| compound | symmetry | system | method | remark | result |
|---|---|---|---|---|---|
| C1 Si1 V3 (110) surface | #63 | 5.8 Å thin film | HSE | - | calculated VBM–CBM gap 0.00 eV |
| In1 Ni5 Se1 | #123 | S substitutional on Se (S_Se), site fraction 1/4 | GGA-PBEsol | - | substitution energy -0.79 eV |
| Co3 Ni2 Pd1 | #187 | neutral Co antisite on the Pd site (Co_Pd), 54 atoms per supercell, pure elements as reference | r²SCAN | - | formation enthalpy -0.58 eV |
| Bi5SbS2Te7 | Cm | sheet, 1 layer | HISS | - | calculated VBM–CBM gap 1.55 eV |
| Fe3Ni | Fm-3m | - | r²SCAN | - | net magnetic moment μ 2.35 μB per atom |
| Ag1 Au5 | #123 | Cu substitutional on Ag (Cu_Ag), site fraction 1/4 | r²SCAN | - | substitution energy 0.26 eV |
| Al1 Ga3 N6 Sc2 (100) surface | #12 | 9.1 Å thin film | HISS+SOC | - | ionisation energy 5.03 eV |
| Cu2 La1 Sb2 Sr1 (11-20) surface | #164 | 4.4 Å thin film | SG4 | doubtful: it includes the strain energy of another functional's geometry | surface energy γ 1.01 J/m2 |